DFT results

Au5Zn4Ge in P4/mmm, at 4 GPa by mBEEF → average DOS within approximately ±0.2 eV of the Fermi level 0.216 states/eV per atom
tetragonal CuMn₄Hf₅ in P4/mmm, uniaxial [110] strain of -1.2% by DFT-PBEsol → V/N 15 Å³ per atom